Simulation summary

- Cd5S2Se2Te (R3m, #160): GGA-PBEsol lowest zone-center optical phonon frequency (negative if imaginary) 39.08 cm^-1
- CsRbLiInH6 (P3m1): PET-OMat-S (machine-learned potential) lowest zone-center optical phonon frequency (negative if imaginary) 38.98 cm^-1
- Sc3PtNi2 (P4/mmm, #123): GGA-PBEsol lowest zone-center optical phonon frequency (negative if imaginary) 79.77 cm^-1, basal-plane ρe-ph at 300 K 10.54 μΩ-cm, c-axis electron-phonon resistivity at 300 K 11.49 μΩ-cm, EPC constant λ 0.322, electron mean free path (EMFP) at 300 K 7.552 nm
- hexagonal GeSb4Te7, under uniaxial strain of +2.4% in the [1-100] direction: DFT-LDA lowest zone-center optical phonon frequency (negative if imaginary) 15.67 cm^-1
- BaPd (P63/mmc, #194): GGA-PBEsol lowest zone-center optical phonon frequency (negative if imaginary) 56.35 cm^-1
- In2S (R-3m, #166): GGA-PBEsol lowest zone-center optical phonon frequency (negative if imaginary) 50.56 cm^-1
- Zr4CN3 (R-3m, #166), +4.5% shear deformation between [0001] and [1-100]: r²SCAN lowest zone-center optical phonon frequency (negative if imaginary) 112.3 cm^-1
- Ti4AuAg (Cmmm, #65): GGA-PBEsol lowest zone-center optical phonon frequency (negative if imaginary) 62.14 cm^-1
- Mg2Hg2SeTe3 (P3m1, #156): MACE-MPA-0 (machine-learned potential) lowest zone-center optical phonon frequency (negative if imaginary) 23.21 cm^-1
- ScInTe2 (P63/mmc, #194): HSE03 lowest zone-center optical phonon frequency (negative if imaginary) 34.00 cm^-1
- LaPdZnGa2 (I-4m2): PET-OMat-S (machine-learned potential) lowest zone-center optical phonon frequency (negative if imaginary) 30.55 cm^-1
- In6AlAs7 (I-4m2, #119): r²SCAN lowest zone-center optical phonon frequency (negative if imaginary) 36.95 cm^-1, Tr(κL)/3 at 300 K 16.14 W/m-K, in-plane (⊥ c) lattice thermal conductivity at 300 K 18.57 W/m-K, mean phonon thermal conductivity κph at 300 K, excluding phonon-isotope scattering 16.16 W/m-K
- Nb3Zn (Pm-3m, #221), in the unit cell of Zr3Zn: PET-OMat-S (machine-learned potential) lowest zone-center optical phonon frequency (negative if imaginary) 125.1 cm^-1
- L12 PtPd3 (Pm-3m, #221), under biaxial strain of -1% in the (001) plane: EAM (force field) lowest zone-center optical phonon frequency (negative if imaginary) 117.2 cm^-1
- rutile VO2 (P42/mnm), +0.75% biaxial strain in the (110) plane: GGA-PBEsol lowest zone-center optical phonon frequency (negative if imaginary) -263.5 cm^-1
- Al4NP2Sb (P3m1), on the lattice of Ga4NP2Sb: GGA-PBEsol lowest zone-center optical phonon frequency (negative if imaginary) 45.21 cm^-1
- Ni2AuSn2 (P3m1, #156), under 9 GPa pressure: r²SCAN lowest zone-center optical phonon frequency (negative if imaginary) 79.95 cm^-1
- Ta4Nb3 (R-3m): PET-OMAD-S (machine-learned potential) lowest zone-center optical phonon frequency (negative if imaginary) 65.94 cm^-1
- La3YSc4S12 (Pm, #6): GGA-PBEsol lowest zone-center optical phonon frequency (negative if imaginary) 50.21 cm^-1, mean clamped-ion dielectric constant 8.468, directionally averaged long-wavelength refractive index 2.910
- PdNiTe4 (P2/m), +4.5% shear strain between [001] and [010]: HSE06+D3(BJ) lowest zone-center optical phonon frequency (negative if imaginary) 76.57 cm^-1
- Pb3Zr2TiO9 (P3m1, #156): GGA-PBEsol lowest zone-center optical phonon frequency (negative if imaginary) 28.35 cm^-1
- Be2SbN3 (Cmc21), at 10 GPa: GGA-PBEsol lowest zone-center optical phonon frequency (negative if imaginary) 134.4 cm^-1, mean clamped-ion dielectric constant 6.390, directionally averaged long-wavelength refractive index 2.528
- Cd2AsI (I-42d, #122), in the unit cell of Cd2AsBr: PBEsol+D3 lowest zone-center optical phonon frequency (negative if imaginary) -31.82 cm^-1
- Ti3AlC (Pm-3m), +2.25% uniaxial strain along [110], other dimensions held: HSEsol lowest zone-center optical phonon frequency (negative if imaginary) 211.5 cm^-1
- In3Al2P3As2 (R3m, #160), under 1.5 GPa pressure: GGA-PBEsol lowest zone-center optical phonon frequency (negative if imaginary) 35.25 cm^-1
- CuAlSe2 (P42/m, #84): SOGGA lowest zone-center optical phonon frequency (negative if imaginary) 33.85 cm^-1
- In4SnO8 (C2/m, #12), under uniaxial strain of -0.8% in the [001] direction: r²SCAN lowest zone-center optical phonon frequency (negative if imaginary) 63.75 cm^-1, mean clamped-ion dielectric constant 4.028, directionally averaged long-wavelength refractive index 2.007
- Ta3AlC2 MAX phase, under 16 GPa pressure: r²SCAN lowest zone-center optical phonon frequency (negative if imaginary) 55.97 cm^-1
- CsRb2MnO4 (I-4, #82), in the unit cell of CsRb2ReO4: HSE lowest zone-center optical phonon frequency (negative if imaginary) -101.7 cm^-1
- Cd2MgSe2Te (Immm, #71), in the unit cell of Pb2MgSe2Te: GGA-PBEsol lowest zone-center optical phonon frequency (negative if imaginary) -75.10 cm^-1
- KCuCl2 (I-42d, #122), under biaxial strain of +1.5% in the (001) plane: GGA-PBEsol lowest zone-center optical phonon frequency (negative if imaginary) 55.46 cm^-1, mean clamped-ion dielectric constant 3.486, directionally averaged long-wavelength refractive index 1.867
- PdAl (Pmmn): HSE (remark: doubtful: it relaxed to a cell whose proportions differ from the given one's by over 8%) lowest zone-center optical phonon frequency (negative if imaginary) 116.1 cm^-1